Calculated properties

Within r²SCAN, the (10-1) surface of YAc8Sc7O24 (P-1) is found to have a surface energy γ of 1.24 J m⁻².
Within r²SCAN, Ti2IrAg2 (I4/mmm) is found to have a shear elastic modulus of 60 GPa and an E-modulus of 158 GPa.